Simulation summary

(V_O + N) near the interface of monolayer WS₂ with an overlying amorphous HfO₂ film, 1.1 Å into the amorphous HfO2 from interface 1 by HSE06+D3(BJ) (remark: one site in one model; a metastable level; this method missed its lab check) => transition level above valence band of monolayer WS2 (+1/0) 1.79 eV, transition level above valence band of monolayer WS2 (0/-1) 1.51 eV